First-principles data

RPBE//rev-vdW-DF2 run on iPr-amd adsorbed on Co(0001), iPr-amd: N,N'-diisopropylacetamidinate (remark: the same calculation in rev-vdW-DF2 missed its lab check) finished: formation energy (against CH4(g), NH3(g) and H2(g)) = 9.09 eV
rev-vdW-DF2 run on SiH3SiHSiH3 adsorbed on Co/Si-terminated CoSi2(110) (remark: this method missed its lab check; an adsorbate has partly split; some starts fell apart, so it may be short-lived) finished: formation energy (against SiH4(g) and H2(g)) = -2.22 eV
rev-vdW-DF2 run on SiC on the Al/Sc-terminated (111) surface of Al3Sc (remark: this method missed its lab check) finished: formation energy (against CH4(g), SiH4(g) and H2(g)) = 1.83 eV
r2SCAN+rVV10//rev-vdW-DF2 run on CCC(ads) on Rh(211) (remark: the same calculation in rev-vdW-DF2 missed its lab check; the slab's lower magnetic state isn't used) finished: formation energy (against CH4(g) and H2(g)) = 4.65 eV
optB88-vdW//rev-vdW-DF2 run on CCO(ads) on Mo(110) (remark: the same calculation in rev-vdW-DF2 missed its lab check) finished: formation energy (against CH4(g), H2O(g) and H2(g)) = 1.95 eV
optB88-vdW//rev-vdW-DF2 run on SiI3 on the Si/Ti-terminated (0001) surface of Ti5Si3 (remark: the same calculation in rev-vdW-DF2 missed its lab check; the program warned about an electronic state; some starts fell apart, so it may be short-lived) finished: formation energy (against HI(g), SiH4(g) and H2(g)) = -5.51 eV
r2SCAN+rVV10//rev-vdW-DF2 run on Ti(NH2)(HI) on the N/Ti-terminated (100) surface of TiN (remark: the same calculation in rev-vdW-DF2 missed its lab check; some starts fell apart, so it may be short-lived) finished: formation energy (against Ti(s), HI(g), NH3(g) and H2(g)) = -0.77 eV
RPBE//rev-vdW-DF2 run on Ru(C2H5)Cp(CO) adsorbed on Ru(10-11) (remark: the same calculation in rev-vdW-DF2 missed its lab check; a bond is so stretched that an adsorbate may be little more than its pieces) finished: formation energy (against Ru(s), CH4(g), H2O(g) and H2(g)) = 8.88 eV
HISS run on an O vacancy near the interface of Al2O3 on Al0.25Ga0.75N(0001), 4.7 Å into the amorphous Al2O3 from interface 2, the N face, (000-1), of Al0.25Ga0.75N against Al2O3, at a site bonded to 3 Al, Fermi level at the VBM of Al0.25Ga0.75N, against O2 molecules (remark: one site in one model; a lower structure may be missing; not checked against measurements) finished: formation energy (charge +2) = -0.18 eV
HSE06 (relaxed in HSE06) run on F_O defect in a-In-Ga-Zn-O with a cation ratio of In:Ga:Zn = 2:2:1, at an O site originally bonded to In at 2.12 Å, Zn at 2.13 Å, In at 2.19 Å, In at 2.25 Å, Fermi level at the conduction band minimum, against ½F2 and ½O2 (remark: a learned potential made the glass; not checked against measurements; one site in one model) finished: formation energy (charge +1) = -1.46 eV
rev-vdW-DF2 run on WCp adsorbed on W(110) (remark: this method missed its lab check) finished: formation energy (against W(s), CH4(g) and H2(g)) = 4.87 eV
optB88-vdW//rev-vdW-DF2 run on SiHI* on Si-terminated TiSi(210) (cell axes b < c < a) (remark: the same calculation in rev-vdW-DF2 missed its lab check) finished: formation energy (against SiH4(g), HI(g) and H2(g)) = -1.78 eV
DFT-HSE06 run on substitutional F at the O site in amorphous Ga2O3, site: O, original coordination: 3 Ga (1.83, 1.90, 1.93 Å), Fermi level: CBM, reference states: ½F2 and ½O2 (remark: a learned potential made the glass; not checked against measurements; one site in one model) finished: formation energy (charge +1) = 0.60 eV
DD-PBE0 run on F dopant at the O site of amorphous In-Ga-O with cation ratio In:Ga = 2:1, EF at CBM, vs. ½F2 and ½O2, original O-site coordination: 1 Ga (1.90 Å) + 2 In (2.03, 2.18 Å) (remark: a learned potential made the glass; not checked against measurements; one site in one model; includes a lasting rearrangement of the glass) finished: formation energy (charge -1) = 0.09 eV
rev-vdW-DF2 run on CCHNCC(ads) on Ni(111) (remark: this method missed its lab check) finished: formation energy (against CH4(g), NH3(g) and H2(g)) = 6.34 eV
HISS run on N on O's site in amorphous InGaZnO4, at an O site originally bonded to In at 2.05 Å, In at 2.06 Å, In at 2.12 Å, Fermi level at the conduction band minimum, against ½N2 and ½O2 (remark: a learned potential made the glass; not checked against measurements, and a related check on crystals missed; one site in one model; includes a lasting rearrangement of the glass) finished: formation energy (charge +1) = 6.31 eV
DFT-HSE06 run on N on O's site in amorphous Ga-Zn oxide (Ga:Zn = 1:5), mean over 4 sites with 1 Ga + 2 Zn around the defect's anion, Fermi level at the conduction band minimum, against ½N2 and ½O2 (remark: a learned potential made the glass; not checked against measurements, and a related check on crystals missed; a single hole may be bound too weakly) finished: formation energy (charge 0) = 4.54 eV
optB88-vdW//rev-vdW-DF2 run on CH2OH adsorbed on Al/Co-terminated CoAl(110) (remark: the same calculation in rev-vdW-DF2 missed its lab check) finished: formation energy (against CH4(g), H2O(g) and H2(g)) = 0.88 eV
DFT-r2SCAN run on interstitial hydrogen near the SiO2/Si(110) heterointerface, 1.5 Å into the Si from interface 1, bonded to 2 Si at charge +1, bonded to 1 Si at charge -1, Fermi level at the VBM of Si, against H2 molecules (remark: one site in one model; not checked against measurements) finished: formation energy (charge +1) = 0.56 eV, formation energy (charge 0) = 1.54 eV
DFT-HSE06 run on O_i defect in amorphous In-Ga-Zn oxide, cation ratio In:Ga:Zn = 3:1:1, site whose relaxed geometry at charge 0 is a peroxide anion, neighbors In at 2.11 and 2.11 Å for one O, Zn at 2.06 Å and In at 2.15 Å for its partner, EF at the bottom of the conduction band, ½O2 as reference (remark: a learned potential made the glass; not checked against measurements, and a related check on crystals missed; one site in one model) finished: formation energy (charge 0) = 0.74 eV, formation energy (charge -2) = -0.86 eV
RPBE//rev-vdW-DF2 run on CH2 adsorbed on Al/Rh-terminated RhAl(110) (remark: the same calculation in rev-vdW-DF2 missed its lab check) finished: formation energy (against CH4(g) and H2(g)) = 1.72 eV
HISS run on F dopant at the O site of amorphous In-Zn-O with cation ratio In:Zn = 1:1, EF = EC, referenced to ½F2 and ½O2, O site with neighbors Zn (1.93 Å), Zn (1.95 Å), In (2.05 Å) and Zn (2.18 Å) in the pristine host (remark: a learned potential made the glass; not checked against measurements; one site in one model; includes a lasting rearrangement of the glass) finished: formation energy (charge -1) = 3.35 eV
DFT-r2SCAN run on N dopant at the O site of amorphous In-Zn-O with cation ratio In:Zn = 5:1, site: O, original coordination: 3 In (2.09, 2.10, 2.16 Å), Fermi level: CBM, reference states: ½N2 and ½O2 (remark: a learned potential made the glass; not checked against measurements, and a related check on crystals missed; one site in one model; may include the glass's own relaxation) finished: formation energy (charge +1) = 4.67 eV, formation energy (charge -1) = 4.52 eV
HISS run on Se vacancy near the interface of h-BN on monolayer WSe2, 1.6 Å into the monolayer WSe2 from interface 2, at a site bonded to 3 W, Fermi level at the VBM of monolayer WSe2, against trigonal Se (remark: one site in one model; includes a wider rearrangement of the stack; not converged with the cell's size; not checked against measurements) finished: formation energy (charge -2) = 6.48 eV